Calculated properties

HSE run on LiNbIr6 (Fm-3m) finished: calculated band gap = 0.0 eV